DFT results

Compound  Symmetry  Theory  Result
GaSe2Zn  No. 6  r2SCAN+rVV10  calculated minimum direct band gap 1.07 eV
AlAs3V2  No. 139  r2SCAN+rVV10  volume 17.2 Å³ per atom